Computed values

We ran r²SCAN on the Ca-Ir-Al compound Ca2IrAl3 in #166 and found that its real dielectric function ε1(633 nm) is -9.8 and its imaginary part of the relative permittivity at 633 nm is 14.

We ran r²SCAN on the Pr-Mg compound PrMg in #221 and found that its real dielectric function ε1(633 nm) is -6.6 and its imaginary part of the relative permittivity at 633 nm is 24.

When the Zr-Mo-Pd compound Zr6MoPd in #139 is calculated with r²SCAN, the real dielectric function ε1(633 nm) is -4.3 and the imaginary part of the relative permittivity at 633 nm is 27.

We ran r²SCAN on the Nb-Pd-Au compound NbPd2Au2 in #12 and found that its real dielectric function ε1(633 nm) is 6.9 and its imaginary part of the relative permittivity at 633 nm is 29.

We ran r²SCAN on C14 VBe2 in P63/mmc and found that its real dielectric function ε1(633 nm) is -2.4 and its imaginary part of the relative permittivity at 633 nm is 26.

When dysprosium monosulfide in #225 is calculated with r²SCAN, the real dielectric function ε1(633 nm) is -8.5 and the imaginary part of the relative permittivity at 633 nm is 1.7.

When Ba2PtAg2 in C2/m is calculated with r²SCAN, the real dielectric function ε1(633 nm) is 1.2 and the imaginary part of the relative permittivity at 633 nm is 12.

When the Y-Sc-Pd-Zn compound YScPdZn in #99 is calculated with r²SCAN, the real dielectric function ε1(633 nm) is -5.5 and the imaginary part of the relative permittivity at 633 nm is 10.

When the La-Pt-Zn compound LaPt2Zn3 in #12 is calculated with r²SCAN, the real dielectric function ε1(633 nm) is -9.9 and the imaginary part of the relative permittivity at 633 nm is 17.

When the La-Au-Zn-In compound La2Au3ZnIn4 in #115 is calculated with r²SCAN, the real dielectric function ε1(633 nm) is -5.0 and the imaginary part of the relative permittivity at 633 nm is 17.

We ran r²SCAN on the Ta-Pt compound Ta3Pt4 in #139 and found that its real dielectric function ε1(633 nm) is 11 and its imaginary part of the relative permittivity at 633 nm is 17.

When the Mg-Ti-Pt-Zn compound MgTiPt4Zn2 in #123 is calculated with r²SCAN, the real dielectric function ε1(633 nm) is 1.3 and the imaginary part of the relative permittivity at 633 nm is 18.